Cu7 Sb1 [#123]
functional: r²SCAN
net magnetization: 0.00 μB per atom